Compound  Case  Method  Remark  Smallest-magnitude principal value of the ²⁷Al hyperfine tensor [MHz]  Principal ²⁷Al hyperfine coupling of second-largest magnitude [MHz]  ²⁷Al principal hyperfine constant Aii (largest in magnitude) [MHz]
aluminium nitride  Zr-vacancy pair (Zr_Al–Vac_N), charge 0, spin 1, about Cs symmetry, nucleus: Al with 4 N at 1.88 to 1.90 Å, 3.31 Å from the atom with the most spin, mean of 2 alike  DFT-HSE06  the isotropic part lacks core polarization  4.22  4.33  6.03